Simulation summary

hybrid DFT (HSE06) run on LiSr2AuO4 (space group P4/mmm), ε_biax = -1% in the (001) plane finished: out-of-plane strain normal to (001) = 0.382 %
DFT (r2SCAN) run on Sn2Cd4Se3Te3 (space group Cm) finished: theoretical energy band gap = 0.9 eV